First-principles data

WAs$_{2}$ [Cmc2$_{1}$] by PET-MAD-S 1.6 (machine-learned potential) -> volume per atom 17.2 Å³/atom